* Co_Ti substitutional defect at the (011) twin boundary in C54-type TiSi$_2$, most stable site, one solute atom per 1.13 nm², with a the shortest axis and c the longest: DFT (r2SCAN) distance from the Co solute to the nearest Si atom 2.41 Å, distance from the Co solute to the nearest Ti atom 3.18 Å, Bader charge of the Co solute -0.20 e, magnetic moment of the Co solute (Hirshfeld) 0.00 Bohr magnetons, volume of the Voronoi polyhedron around the Co solute 13.5 Å³